Within HSE, SrZrSi2O7 (space group C2) (at the lattice parameters of SrZrGe2O7) is found to have a calculated smallest direct gap of 6.122 eV.
SrCaF2Br2 (space group P-1) was studied in r²SCAN, where its static dielectric constant equals 6.5.
Sc5SbBi4 (space group Immm) was studied in vdW-DF3-opt1, where its volume equals 25.9 Å³/atom.
zirconium nitride (Zr2N) (space group P42/mnm) was studied in GGA-PBEsol, where its resistivity times mean free path, ρλ (along c) equals 8.463 10⁻¹⁶ Ω m².
MnP-type NiSi (space group Pnma) ((100) in-plane biaxial strain of +1%) was studied in MS-PBEl, where its energy relative to the unstrained cell equals 1.942 meV/atom and its mean in-plane stress, positive in tension equals 2.578 GPa.
Within r²SCAN, MnCrAl intermetallic (space group P4/nmm) is found to have a formation energy of 0.03 eV/atom.
Hf3ZrH8 (space group I4/mmm) was studied in OFR2, where its density of states within about 0.4 eV of the Fermi level equals 0.195 states/eV per atom and its energy of mixing from ZrH2 and HfH2 in the I4/mmm structure equals -1.315 meV/atom.
Within PET-OMat-S (machine-learned potential), scandium indium yttrium nitride (Sc2InYN4) (space group C2/m) is found to have a bulk modulus of 172 GPa.